With PET-MAD-S 1.6 (machine-learned potential), we obtain for TaY$_{3}$O$_{7}$ in C222$_{1}$, No. 20 ([010], [001] shear strain component = +3.38%) an energy relative to the unstrained structure of 4.711 meV per atom and a τ$_{shear}$ of 3.373 GPa.

Calculations on TiSiO$_{4}$ in C2, No. 5 with MACE-MPA-0 (machine-learned potential) yield a compression modulus of 25 GPa.